* Al3Ni2 (P-3m1), titanium impurity atoms dissolved, rich limits set by the pure elements or spontaneous vacancies, ignoring other compounds: RPBE on r²SCAN geometries (remark: the same calculation in r2SCAN missed its lab check; this route is in doubt) activation energy for Ni-vacancy-mediated diffusion at equilibrium under Ni-rich conditions, referenced to the most stable site 5.99 eV, equilibrium activation energy for diffusion by the Al vacancy mechanism, relative to its most stable site (Ni-rich limit) 2.38 eV, equilibrium activation energy for diffusion by the Ni vacancy mechanism, relative to its most stable site (Al-rich limit) 2.03 eV, activation energy for Al-vacancy-mediated diffusion at equilibrium under Al-rich conditions, referenced to the most stable site 3.37 eV